compound, system, functional, remark, mean length of the stretching bonds [Å], Cartesian force constant between the bond's two atoms (along the bond) [eV/Å²]
amorphous SiO2 surface with 4.1 OH groups per nm², "band of the O-H stretch of OH bonded to Si (one mode per cell) at the reacting site after the step O-H* + (O)2Hf(C5H5)(NMe2)* → (O)3Hf(C5H5)* + HNMe2 (earlier: HfCp(NMe2)3 binds at O-H and loses NMe2 as HNMe2, then the grafted group loses NMe2 as HNMe2 to another O-H), 1.5 nm² cell", r²SCAN+rVV10, "one small patch, and a learned potential made the glass; the product may have lower forms", 0.961, 49.8